Simulation summary

r2SCAN+rVV10 run on Mo(110) (clean surface), reaction Ru(EtCp)2 → C14H17Ru* + H* (by C-H scission; Ru(EtCp)2 = bis(ethylcyclopentadienyl)ruthenium) at a full inhibitor layer of aniline (bound by aniline → C6H6N* + ½ H2; 2.6 per nm²), less one molecule per cell,, 1.54 nm² cell finished: Bader charge on the reacting Mo atom in the transition state = 0.10 e, Bader charge on the reacting C atom in the transition state = -0.38 e, Bader charge on the reacting H atom in the transition state = -0.13 e